First-principles data

When an O atom (of a hydroxyl; neighbours In at 2.13 Å (which has 5 O), Zn at 2.25 Å (4 O), In at 2.28 Å (6 O); H at 1.018 Å; 1.02 Å from the defect) at interstitial H (charge +1; as a hydroxyl; nearest metals In at 2.5 Å, In at 2.6 Å, Zn at 2.7 Å, In at 2.8 Å and Zn at 2.9 Å) in amorphous InZnO_x (In/Zn = 2/1) is calculated with HSE06 on r2SCAN geometries (remark: such values missed their lab check; a learned potential made the glass; the sign means little, as η is near 1), the nuclear quadrupole coupling constant C_Q of ¹⁷O is 3.65 MHz and the electric field gradient asymmetry parameter is 0.72.

We ran r2SCAN on HSE06 geometries on the indium-tellurium pair (In_Si–Te_Si) in diamond cubic silicon in Fd-3m (charge 0, spin 1/2, about C3v symmetry, nucleus: Te with 3 Si at 2.60 to 2.61 Å and 1 In at 2.85 Å, part of the defect, 2.6 Å from the atom with the most spin) (remark: the cell is far too small for this state) and found that its atomic spin population (Voronoi partitioning) is 0.020 electrons.

We ran r2SCAN + T-matrix on barium incorporated on the aluminum sublattice (Ba_Al) in α-alumina in R-3c (charge -1, Ba relaxed off the site) (remark: not checked against measurements; the defect's scattering is probably a little low; a charged defect's resonance can depend on the cell's size) and found that its lowest resonance frequency of phonon scattering from scattering phase shifts, sharp and broad resonances alike is 3.8 THz.

When a Si vacancy with added H near the interface of SiO2 on Si(001) (model 3) (3.4 Å into the Si from interface 1) is calculated with DFT (r2SCAN) (remark: one site in one model; includes a wider rearrangement of the stack; its rebonding leaves an atom further out short of a bond; not checked against measurements), the hydrogen binding energy (positive when bound, relative to the free atom) for a charge-conserving reaction at q = -1 is 3.13 eV and the dissociation energy to release a free H atom with the Fermi level at the CBM of Si (positive if bound) is 3.13 eV.

When the band of the torsion of SH2 bonded to Zn (one mode per cell) at the reacting site after the step S-H* + MoO2Cl2 → S-MoO2Cl* + HCl on zincblende ZnS(110) surface with one H₂S adsorbed per surface Zn atom and 1/3 of the molecules dissociated to SH + H (1.2 nm² cell) is calculated with r2SCAN+rVV10 (remark: not checked against measurements; the product may have lower forms; less sure, as it couples to atoms that were held), the IR intensity per cell from the dynamic dipole normal to the surface is 2.3 km/mol.

When an antimony interstitial defect (Sbᵢ) in Ta₅N₆ in P6₃/mcm is calculated with PBEsol on r2SCAN geometries (remark: not checked against measurements; it pushes an atom of Ta off its site), the E_sol(Sb) vs. bulk Sb is 6.75 eV.

When a Ga atom (neighbours O at 1.83, 1.84 and 1.92 Å; H at 1.60 Å; nearest metal Ga at 3.06 Å; 1.6 Å from the defect) at an O vacancy holding two H (charge +2; as one H on metal and a hydroxyl; the missing O was bonded to 3 Ga; nearest metals Ga at 1.9 Å, Ga at 2.3 Å, Ga at 2.5 Å, Ga at 2.7 Å and Ga at 2.9 Å) in amorphous Ga2O3 is calculated with DFT (r2SCAN) (remark: such values missed their lab check; a learned potential made the glass; the sign means little, as η is near 1), the ⁷¹Ga C_Q is 22.5 MHz and the electric field gradient asymmetry parameter is 0.96.

When a Zn atom (bonded to 4 O; 3.70 Å from the defect) at an O vacancy holding two H (charge +2; as one H on metal and a hydroxyl; the missing O was bonded to 1 Ga and 3 Zn; nearest metals Ga at 1.7 Å, Zn at 2.3 Å, Zn at 2.8 Å, Zn at 3.0 Å and Zn at 3.4 Å) in amorphous GaZnO_x (Ga/Zn = 1/2) is calculated with DFT (r2SCAN) (remark: such values missed their lab check; a learned potential made the glass), the C_Q(⁶⁷Zn) is -11.5 MHz and the electric field gradient asymmetry parameter is 0.54.

When the gas-phase dissociative ionization e⁻ + CoCp(CO)(thf) → CoCp(thf)⁺ + CO + 2 e⁻ (thf: tetrahydrofuran) is calculated with B2GP-PLYP-D3(BJ)//ωB97X-D3(BJ) (remark: not checked against measurements; a ground state's spin is unsure; spin-contaminated), the 0 K thermochemical threshold energy is 6.57 eV.

We ran r2SCAN with HSE06 band edges on Mn on Zr's site in PbZrO3 in Pbam (remark: less sure for a partly filled d or f shell; the host's gap is unsure; this method missed its lab check) and found that its charge-state transition level (0/1-) referenced to the VBM is 1.82 eV, its charge-state transition level (0/1-) under the CBM is 2.04 eV, its charge-state transition level (1-/2-) referenced to the VBM is 2.33 eV and its charge-state transition level (1-/2-) under the CBM is 1.53 eV.

We ran r2SCAN on HSE06 geometries on the scandium-vacancy pair (Sc_Mg–V_Mg) in magnesium oxide in Fm-3m (charge 0, spin 1/2, about Cs symmetry, nucleus: Mg with 6 O at 2.01 to 2.22 Å, 2.22 Å from the atom with the most spin) (remark: HSE06, which gave the structure, may spread the hole too far) and found that its e²qQ/h for ²⁵Mg is 4.02 MHz and its atomic spin population (Voronoi partitioning) is 0.005 electrons.

When gaseous As(SiH3)3 (name: tris(silyl)arsine) is calculated with binary-encounter-Bethe (BEB) theory on G0W0 levels//ωB97X-D3(BJ) (remark: not checked against measurements), the Maxwell-averaged electron ionisation rate coefficient ⟨σv⟩ at T_e = 2 eV is 6.6e-16 m³/s, the Maxwell-averaged electron ionisation rate coefficient ⟨σv⟩ at T_e = 3 eV is 5.2e-15 m³/s, the Maxwell-averaged electron ionisation rate coefficient ⟨σv⟩ at T_e = 5 eV is 3.2e-14 m³/s and the Maxwell-averaged electron ionisation rate coefficient ⟨σv⟩ at T_e = 10 eV is 1.5e-13 m³/s.

We ran r2SCAN+rVV10//rev-vdW-DF2 on the reaction Cu(P(CH3)3)Cp(g) + 25/2 O3(g) → Cu(s) + P(CH3)3(g) + 5 CO2(g) + 25/2 O2(g) + 5/2 H2O(g) (remark: this method missed its lab check, putting depositions too far uphill) and found that its ΔE_rxn (electronic) is -49.07 eV, its Gibbs free energy change at 200 °C for gaseous reactants and products each at 1 bar is -53.90 eV, its Gibbs free energy change at 300 °C for gaseous reactants and products each at 1 bar is -54.95 eV and its Gibbs free energy change at 400 °C for gaseous reactants and products each at 1 bar is -55.98 eV.

When titanium aluminide in P4/mmm (L10 structure, in uniaxial strain normal to (110), lateral lattice held) is calculated with DFT (r2SCAN) (remark: past the first instability in r2SCAN), the elastic strain energy per atom under a tensile strain of 12% is 114.8 meV per atom, the elastic strain energy per atom under a tensile strain of 15% is 166.7 meV per atom, the elastic strain energy per atom under a tensile strain of 18% is 223.6 meV per atom, the elastic strain energy per atom under a tensile strain of 21% is 284.0 meV per atom, the elastic strain energy per atom under a tensile strain of 24% is 346.2 meV per atom and the elastic strain energy per atom under a tensile strain of 27% is 409.2 meV per atom.

When the reaction N2H4* → 2 NH2* on Ru(10-15) precovered with 1.2 dmbd per nm² (1.69 nm² cell, dmbd: 2,3-dimethylbutadiene) is calculated with RPBE//rev-vdW-DF2 (remark: not checked against measurements), the energy of reaction with all species adsorbed separately is -2.62 eV.

When the reaction Ca-O + NH3 → Ca-NH2 + H-O of one molecule with one Ca-O bond in CaMgSi₂O₆ in the amorphous state (at one 2.44 Å bond picked as typical, with the attacked Ca bonded to 5 O, and the leaving O to 1 Si, 1 Mg and 2 Ca at angles of 90°, 95° and 123° to the bond) is calculated with PBE0-D3(BJ) on r2SCAN+rVV10 geometries (remark: a learned potential made the glass), the computed electronic gap of the cell at k = 0 before the gas molecule enters is 6.39 eV, the computed Γ-point band gap of the supercell in the pre-reaction complex is 6.37 eV and the computed Γ-point electronic gap of the cell in the reaction's final state is 5.28 eV.

We ran DD-r2SCAN on the barium-strontium pair (Ba_Hf–Sr_Hf) in monoclinic hafnium oxide in P2₁/c (in its lowest form at each charge) (remark: not checked against measurements) and found that its lowest eigenvalue of the elastic dipole tensor in charge state -2, with the Fermi level at the VBM (positive for lattice expansion) is 26.3 eV, its middle eigenvalue of the elastic dipole tensor, charge state -2, E_F at the valence band maximum (positive for lattice expansion) is 37.6 eV and its largest principal value of the elastic dipole tensor in charge state -2 with the Fermi level at the VBM (positive for lattice expansion) is 60.3 eV.

When an ordered monolayer of the alcohol C4H10O (R-OH → RO* + ½ H2, R = butyl) on (111) face of bare aluminum (4.84 molecules per nm², 1 per cell) is calculated with rev-vdW-DF2 (remark: this kind of calculation missed its lab check; such changes were mostly too negative; a thicker slab binds a little more weakly), the work function shift relative to the uncoated surface is -1.65 eV.

When ordered W-for-Ti substitution (1 per 8 Ti sites) in titanium nitride in Fm-3m (neutral Ti7WN8 cell of symmetry Fm-3m, in tension along [100], other stresses relaxed) is calculated with DFT (r2SCAN), the bond distance r_Ti–N (bond with the largest elongation, ε_tensile = 12.5%) is 2.420 Å, the bond distance r_Ti–N (bond with the largest elongation, ε_tensile = 13.6%) is 2.455 Å, the bond distance r_Ti–N (bond with the largest elongation, ε_tensile = 15%) is 2.491 Å and the bond distance r_Ti–N (bond with the largest elongation, ε_tensile = 17.5%) is 2.565 Å.

When the V_O+H complex in a-InWO with In:W = 5:1 is calculated with HSE06 (relaxed in HSE06) (remark: a learned potential made the glass; not checked against measurements; only 6 of 12 sites gave a value), the SD over sites of the vacancy-filling reaction energy per H atom, H₂ gas as source, charge +2 before and +1 after filling, E_F = E_CBM is 0.31 eV.

We ran PBEsol + non-self-consistent spin-orbit coupling on rescaled r2SCAN geometries on a suspended 1.02 nm diameter [100]-oriented nanowire of hafnium nitride in Fm-3m (32 atoms per repeat, as Hf16N16, 300 K, current along the wire) (remark: not checked against measurements) and found that its Sharvin conductance is 10.0 G₀, its area-specific ballistic conductance G_bal/A is 0.967 ×10¹⁵ S/m², its ballistic conductance per area normalized to the bulk value is 0.921 and its conductivity ratio σ/σ_bulk assuming equal, constant relaxation times is 0.519.

When a recoiling S atom in MoS2 (2H polytype, bonded to 3 Mo, 150-atom cell at 0 K, at r2SCAN+rVV10's lattice, kicked about 3° off [000-1], 128° from pointing at a bonded neighbour, on a line that passes 0.2 Å from the Mo atom 4.7 Å ahead) is calculated with r2SCAN molecular dynamics (remark: not checked against measurements; not every stronger kick left damage), the E_d (Frenkel defect, not necessarily of the primary knock-on atom) is 7.93 eV.

We ran PBEsol ΔSCF on HSE06 geometries on a Hf atom (bonded to 5 O at 1.96 to 2.17 Å; 1.9 Å from the defect's centre; 1.7 Å into the monoclinic HfO2 from the interface) at an O vacancy (charge +1; spin moment 1 μB; 0.8 Å into the monoclinic HfO2 from the interface) in a stack of (001)-oriented monoclinic HfO₂ on amorphous SiO₂ (remark: atoms' shifts narrowly missed their lab check; one small model of the interface; the frozen core made Hf's shifts 21% too large in test molecules) and found that its initial-state Hf 4f binding-energy shift with respect to the mean peak position inside the monoclinic HfO₂ without the defect is 0.49 eV and its final-state relaxation contribution to the Hf 4f BE shift relative to the average for atoms inside pristine monoclinic HfO₂ is -0.18 eV.

We ran B2GP-PLYP-D3(BJ)//ωB97X-D3(BJ) on the gas-phase dissociative ionization e⁻ + La(NHMe)3 → La(NHMe)2⁺ (rearranged) + NHMe + 2 e⁻ (remark: not checked against measurements) and found that its 0 K thermochemical threshold energy is 8.35 eV.

We ran hybrid DFT (HSE06) on Al replacing the dangling-bond Ge (backed by two Ge and one O) near GeO₂ on Ge(001) (0.8 Å into the Ge from interface 1) (remark: one site in one model; the defect moves or rebonds away from this site) and found that its total spin magnetization in charge state -1 is 1 μB, its shortest interatomic distance from the Al atom to a bonded neighbour, O, charge state -1 is 1.701 Å, its IAO-based partial atomic charge on Al at total charge -1 is 0.94 e and its highest Hirshfeld atomic spin density, on Ge, q = -1 is 0.11 μB.

When a parallel bilayer of GaSe-type AlSe on HfSe2 in AbC AbbA stacking (sites lettered from the bottom, anions in capitals, strained to a common lattice) is calculated with optB86b-vdW (remark: not checked against measurements; sensitive to the choice of valence shells), the vertical distance between the nearest atomic planes of adjacent layers is 3.121 Å.

We ran DFT (r2SCAN) on an O atom (neighbours Ga at 1.86 Å (which has 4 O), Zn at 2.08 Å (4 O), In at 2.15 Å (6 O), In at 2.42 Å (6 O); 2.62 Å from the defect) at an O vacancy holding one H (charge +1; as H on metal; the missing O was bonded to 1 In and 2 Ga; nearest metals Ga at 1.8 Å, In at 2.3 Å, Zn at 2.8 Å, Zn at 2.8 Å and Zn at 3.1 Å) in amorphous In-Ga-Zn oxide (In:Ga:Zn = 1:2:1) (remark: such values missed their lab check; a learned potential made the glass; the sign means little, as η is near 1) and found that its nuclear quadrupole coupling constant C_Q of ¹⁷O is -2.97 MHz and its electric field gradient asymmetry parameter is 0.94.

We ran DFT (r2SCAN) on an O vacancy with added N near the interface of amorphous Al2O3 on amorphous InGa3Zn2O8 (2.6 Å into the amorphous InGa3Zn2O8 from interface 1) (remark: one site in one model; includes a wider rearrangement of the stack; a lower structure may be missing; its depth differs with its charge; not checked against measurements) and found that its nitrogen binding energy (positive when bound, relative to the free atom) for a charge-conserving reaction at q = +2 is 1.72 eV.

When the reaction PCl2* → PCl* + Cl* (decomposition of an adsorbed fragment; the group's Cl moves to a surface Ge atom that is two bonds from its site, and its P atom bonds to a surface Ge atom that is bonded to its site) at neighbouring atoms of two dimers in one row (Ge-PCl2 and Ge-Cl) on otherwise clean germanium (001)-(2×1) surface (2.56 nm² cell) is calculated with HSE06-D3(BJ)//r2SCAN+rVV10 (remark: r2SCAN+rVV10 missed its lab check on barriers; a spin crossing wasn't calculated), the barrier height is 0.76 eV and the barrier for the reverse reaction is 1.19 eV.

When the reaction Ge-Ge + H2S → Ge-SH + H-Ge of one molecule with one Ge-Ge bond in amorphous GeSe (at one 2.6 Å bond picked as typical, with the attacked Ge bonded to 3 Se and 1 Ge, and the leaving Ge to 2 Se and 1 Ge at angles of 94° and 103° to the bond) is calculated with transition-state theory on r2SCAN+rVV10 (remark: not checked against measurements; a learned potential made the glass; other bonds change too; may be several orders of magnitude too high; includes the molecule's move from another atom, where it may react more easily; the attacked bond doesn't fully break; no tunnelling or back reaction), the log₁₀ of the elementary-step rate constant in s⁻¹ once the molecule has reached the bond, at 25 °C is -4.4.

We ran rev-vdW-DF2 on an adlayer of TiCp on Si/Ti-terminated C54-TiSi2(131) (axes a < b < c) (1.84 nm² cell) and found that its WF at 3.8 per nm² is 3.63 eV, its mean Bader partial charge summed over each adsorbate, at 3.8 adsorbates per square nanometer is 0.45 e, its WF at 4.3 per nm² is 3.37 eV, its mean Bader partial charge summed over each adsorbate, at 4.3 adsorbates per square nanometer is 0.39 e, its WF at 5.4 per nm² is 3.14 eV and its mean Bader partial charge summed over each adsorbate, at 5.4 adsorbates per square nanometer is 0.28 e.

When the reaction Rh(acac)(CO)2* → Rh(CH3C(O)CHC(CH2)O)(CO)2* + H* on Rh(211) precovered with 11.2 H per nm² (1.78 nm² cell, acac: acetylacetonate) is calculated with harmonic transition-state theory on RPBE//rev-vdW-DF2 (remark: the barrier may be too high, as the path starts above the reactants' lowest state; may be too fast, as any rise to the separated fragments isn't counted), the lg(k_fwd/s⁻¹) at 200 °C is 2.1, the lg(k_fwd/s⁻¹) at 300 °C is 3.9, the lg(k_fwd/s⁻¹) at 400 °C is 5.1 and the log10 of the reactive uptake coefficient at 300 °C, excluding site blocking by the layer is -11.7.